DFT results

SevenNet-0 (machine-learned potential) predicts that TaVIr6Al4 (I4/mmm, #139) (-1.2% uniaxial strain along [001]) has a volume of 14.1 Å³/atom.